{"compound": "CaCuSn3", "space_group": "Cmmm", "method": "r²SCAN", "Cu–Sn nearest-neighbor distance [Å]": 2.50, "Ca–Sn nearest-neighbor distance [Å]": 3.41}
{"compound": "Cs2Sc2TiS6", "space_group": "C2/m", "method": "r2SCAN+rVV10", "Ti–S nearest-neighbor distance [Å]": 2.46, "Sc–S nearest-neighbor distance [Å]": 2.58, "Cs–S nearest-neighbor distance [Å]": 3.39}
{"compound": "K2Na3Pb", "space_group": "R-3m", "method": "r²SCAN", "Na–Pb nearest-neighbor distance [Å]": 3.44, "K–Na nearest-neighbor distance [Å]": 3.92}
{"compound": "La2Rh3PtP4", "space_group": "P-4m2", "method": "r²SCAN", "Rh–P nearest-neighbor distance [Å]": 2.36, "Pt–P nearest-neighbor distance [Å]": 2.51, "La–P nearest-neighbor distance [Å]": 3.15}